Calculated properties

Calculations on tetragonal Ca4BiSbN (I4mm) with r²SCAN+rVV10 yield a CIE 1976 lightness of 48, a CIELAB red-green coordinate a* of -4, a colour coordinate b* of -17 and a chroma (C*_ab) of 17.